Calculated properties

At the PBEsol level, a cadmium substitutional on indium in ScInN$_{2}$ in #141 (doped with 25% cadmium) shows an a-axis length of 4.564 Å, a c of 9.189 Å, a mean dopant-site bond length (CN = 6) of 2.356 Å and a volume change per atom of 0.360 %.

At the PBEsol level, InAlP$_{2}$ in #156 shows an a-axis length of 4.001 Å and a c of 6.580 Å.

According to r²SCAN, an oxygen substitutional on nitrogen (site 2 of 3) in Hf$_{3}$Zr$_{2}$N$_{5}$ in #12 (1-in-15 replacement) has an a-axis length of 5.569 Å, a length of lattice vector b of 3.212 Å, a c of 13.32 Å, a mean dopant-site bond length (CN = 6) of 2.357 Å and a volume change per atom of 0.122 %.

According to PBEsol, Si substituting for Al in AlPO4 in I-4 (under -1% of biaxial strain in the (001) plane, 1 in 8) has an a-axis length of 4.986 Å, a c of 7.411 Å, a mean dopant-site bond length (CN = 4) of 1.639 Å and a volume change per atom of -0.405 %.